Simulation summary

monoclinic ordered MoS1.25Te0.25Se0.5 in #6 by r²SCAN (remark: doubtful: it includes the strain energy of another functional's geometry) -> energy of mixing from Mo4S5Se3 and Mo4S5Te3 in the Pm structure 1.501 meV/atom